{"compound": "tetragonal SrWO4", "method": "py-sc-fermi, on r2SCAN's energies with HSE06's band edges", "Fermi level at 700 K, above the valence-band top [eV]": 1.68, "log10 of the free holes per cm³ at 700 K": 9.1}